ZrN (P63/mmc), Hf substituting for Zr, 5.56% Hf by r2SCAN meta-GGA -> unit-cell edge length a 3.183 Å, lattice parameter c 5.487 Å, average bond length at the dopant site (6 nearest neighbors) 2.267 Å, ΔV/V (per-atom volumes) -0.297 %
CrNaSe2 (R-3m), (11-20) surface plane, t_film = 3.8 Å by SevenNet-0 (machine-learned potential) -> surface energy σ 0.32 J/m^2
AlSc2N3 (P-3m1), (10-10) surface plane, t_film = 13.4 Å by MS2 -> electron affinity (EA) 2.94 eV
Ge2PbC3 (P3m1), Sn dopant on a Ge site (site 2 of 2), 1/8 substitution by LAK (remark: doubtful: it includes the strain energy of another functional's geometry) -> ΔE_sub 0.31 eV
Cu (Fm-3m), (110) surface, 11.3 Å film by DFT (PBEsol) -> surface energy σ 1.92 J/m^2; vs observed: Cu (Fm-3m): mean surface energy = 1.67 J/m² (solid-vapour, used for boundary data at 1065 C)
AlAg (R-3m), (10-10) surface plane, t_film = 6.7 Å by RPBE -> average DOS within approximately ±0.2 eV of the Fermi level 0.309 states/eV per atom
rhombohedral Al4C3, (11-20) surface plane, t_film = 6.7 Å by PBE+D3(BJ) (remark: doubtful: it includes the strain energy of another functional's geometry) -> surface energy σ 2.20 J/m^2
beta-MoSi2 (P6222), V substituting for Mo, 16.7% V by DFT (PBE) (remark: doubtful) -> net spin magnetic moment per cell 0.360 μ_B, maximum local spin moment 0.172 μ_B